Calculated properties

Q: What does PET-MAD-S 1.6 (machine-learned potential) give for a sheet of NbTe2?
A: The lowest Γ-point phonon frequency excluding acoustic modes (imaginary reported as negative) is 94.99 cm⁻¹.

Q: What does LDA give for MoFe2B4 (space group Immm) (+1.5% biaxial strain in the (100) plane)?
A: The calculated VBM–CBM gap is 0.0 eV.

Q: What does rev-vdW-DF2 give for TiPt3Se8 (space group C2/m) (-1.2% biaxial strain in the (100) plane)?
A: The density of states N(E) averaged over approximately E_F ± 0.4 eV is 0.347 states/eV per atom, the E_strained − E_unstrained is 2.538 meV per atom and the average in-plane normal stress (+ tensile, − compressive) is -1.602 GPa.

Q: What does CHGNet 0.3.0 (machine-learned potential) give for chalcopyrite InCuS2 (space group I-42d, #122) (uniaxially strained by +1.5% along [110], zero transverse strain)?
A: The E_strained − E_unstrained is 0.965 meV per atom and the tension-positive uniaxial stress is 0.902 GPa.

Task: estimate the PBEsol result for Zr2FeBiTe2 (space group P-4m2).
Answer: density 8.770 g/cm^3, mean nearest-neighbour distance 2.898 Å, lattice parameter a 3.938 Å, unit-cell parameter c 8.577 Å and average Fe-site bond length (8 nearest neighbors) 2.881 Å

Task: estimate the PBEsol result for monoclinic TaTiC2 (space group C2/m, #12) (uniaxially strained by +2.25% along [001]).
Answer: density of states N(E) averaged over approximately E_F ± 0.2 eV 0.289 states/eV per atom, E_strained − E_unstrained 7.883 meV per atom and tension-positive uniaxial stress 11.11 GPa

Q: What does LDA give for pyrite-type PdS2?
A: The density of states N(E) averaged over approximately E_F ± 0.4 eV is 0.549 states/eV per atom.

Q: What does r²SCAN give for tetragonal NiFe2 (space group I4/mmm, #139) (I4/mmm before relaxation)?
A: The magnetization M is 2.1 Bohr magnetons per atom.

Task: estimate the optB88-vdW result for orthorhombic Sn8CuAu (space group C222, #21) (uniaxially strained by -2% along [100]).
Answer: E_strained − E_unstrained 1.915 meV per atom and tension-positive uniaxial stress -1.187 GPa

Q: What does PBE give for monoclinic GeZrO4 (space group P2_1/m, #11)?
A: The electron band mass is 1.22 m₀.

Q: What does r²SCAN give for 1T-VCl2 (space group P-3m1) (remark: not the ground state)?
A: The magnetization M is 1.0 Bohr magnetons per atom.

Task: estimate the PBE+D3(BJ) result for wurtzite ZnSe (space group P63mc).
Answer: lowest Γ-point phonon frequency excluding acoustic modes (imaginary reported as negative) 50.14 cm⁻¹, ⟨ε_∞⟩ 7.092 and direction-averaged n(0) 2.663
In the lab, ZnSe (phase not stated) shows an electronic permittivity of 5.9 (optical dielectric constant) and a refractive index of 2.39 (single crystal, at 10600 nm, cubic).

Q: What does SCAN give for orthorhombic TiC2O6 (space group C222, #21)?
A: The calculated minimum direct band gap is 3.150 eV.

Task: estimate the r²SCAN result for triclinic Ti2ZrHf3N6 (space group P-1, #2) ((001) in-plane biaxial strain of -0.8%).
Answer: longest N bond length in the first coordination shell 2.260 Å and out-of-plane strain ε_⊥ for the (001) orientation 0.609 %

Task: estimate the PBEsol result for Ni2Ge (space group P63/mmc).
Answer: formation energy per atom -0.3 eV atom⁻¹
As measured, Ni2Ge (Pnma) has a formation enthalpy of -111 kJ/mol.

Task: estimate the GW (G0W0@PBE) result for diamond cubic Si (space group Fd-3m, #227).
Answer: calculated minimum direct band gap 3.178 eV
In the lab, it shows a smallest direct gap of 3.35 eV (crystalline silicon, E0' transition).